Simulation summary

1. Ru$_{4}$Pt$_{3}$ in R$\bar{3}$m, (0001)-oriented surface: r²SCAN surface energy σ 1.36 J m⁻²
2. Hf$_{3}$Zr$_{2}$Ni$_{2}$ in Cmmm, (111)-oriented surface, spin-restricted: r²SCAN surface energy σ 1.80 J m⁻²
3. RhAl2 in Fd-3m, (110) surface: r²SCAN surface energy σ 1.80 J m⁻²
4. LiSr$_{3}$RuO$_{6}$ in R$\bar{3}$c, (01$\bar{1}$2)-oriented surface: r²SCAN (remark: may be polar) surface energy σ 1.49 J m⁻²
5. Pd$_{3}$Au$_{2}$Bi in P$\bar{3}$m1, (10$\bar{1}$0)-oriented surface: r²SCAN (remark: perhaps lowered by a distortion) surface energy σ 1.05 J m⁻²
6. LuBi(BO$_{3}$)$_{2}$ in R$\bar{3}$, (0001)-oriented surface: r²SCAN surface energy σ 0.74 J m⁻²
7. Co2TiSi in Fm-3m, (110) surface: r²SCAN surface energy σ 2.42 J m⁻²
8. HfAuGa in P$\bar{6}$m2, (10$\bar{1}$3)-oriented surface: r²SCAN surface energy σ 1.66 J m⁻²
9. MgZr$_{2}$O$_{5}$ in C2/c, (510)-oriented surface: r²SCAN (remark: perhaps lowered by a distortion) surface energy σ 1.17 J m⁻²
10. Y$_{5}$Au$_{2}$ in C2/c, (100)-oriented surface: r²SCAN surface energy σ 1.19 J m⁻²
11. Hf2NbAl in Fm-3m, (310) surface: r²SCAN surface energy σ 2.11 J m⁻²
12. CoRu$_{3}$ in P$\bar{6}$m2, (10$\bar{1}$1)-oriented surface: r²SCAN surface energy σ 2.88 J m⁻²
13. chalcopyrite AgAlTe$_{2}$, (101)-oriented surface: r²SCAN surface energy σ 0.33 J m⁻²
14. Ba4BiInO8 in Cmmm, (111) surface: r²SCAN surface energy σ 0.87 J m⁻²
15. Sm3Mg2Al in P4/mmm, (001) surface: r²SCAN surface energy σ 0.96 J m⁻²
16. CaNbO$_{4}$ in P2$_{1}$/c, (100)-oriented surface: r²SCAN (remark: perhaps lowered by a distortion) surface energy σ 1.10 J m⁻²
17. CaRu$_{2}$Ge$_{2}$ in I4/mmm, (001)-oriented surface: r²SCAN surface energy σ 1.10 J m⁻²
18. KInSe2 in I-42d, (102) surface: r²SCAN surface energy σ 0.37 J m⁻²
19. ordered W$_{0.75}$Mo$_{0.25}$ in Fm$\bar{3}$m, (110)-oriented surface: r²SCAN surface energy σ 3.41 J m⁻²
20. ZnBeTe$_{2}$ in I$\bar{4}$2d, (102)-oriented surface: r2SCAN+rVV10 surface energy σ 0.50 J m⁻²
21. SmGa$_{2}$ in P6/mmm, (10$\bar{1}$2)-oriented surface: r²SCAN surface energy σ 1.38 J m⁻²
22. Zr$_{3}$S in Cmcm, (021)-oriented surface: r²SCAN surface energy σ 1.51 J m⁻²
23. MnAl$_{2}$Si in P6$_{3}$/mmc, (20$\bar{2}$3)-oriented surface: r²SCAN surface energy σ 1.56 J m⁻²
24. Ge3Te2S in P-3m1, (10-10) surface: r2SCAN+rVV10 (remark: perhaps lowered by a distortion) surface energy σ 0.35 J m⁻²
25. full-Heusler Co$_{2}$CrAl, (210)-oriented surface: r²SCAN surface energy σ 2.68 J m⁻²
26. Fe$_{3}$Au in P4/mmm, (001)-oriented surface: r²SCAN surface energy σ 1.62 J m⁻²
27. BaGaSi$_{5}$O$_{2}$N$_{7}$ in P1, (010)-oriented surface: r²SCAN surface energy σ 1.77 J m⁻²
28. MnCo$_{4}$Ge$_{6}$ in I$\bar{4}$2m, (310)-oriented surface: r²SCAN surface energy σ 1.36 J m⁻²
29. ZrTi3C2 in R-3m, (10-11) surface: r²SCAN surface energy σ 2.53 J m⁻²
30. Zr$_{2}$CoCuSn$_{2}$ in P3m1, (01$\bar{1}$3)-oriented surface: r²SCAN surface energy σ 1.68 J m⁻²
31. TiIrGe in Ima2, (211) surface: r²SCAN surface energy σ 1.72 J m⁻²
32. Nb5B6 in Cmmm, (010) surface: r²SCAN surface energy σ 3.37 J m⁻²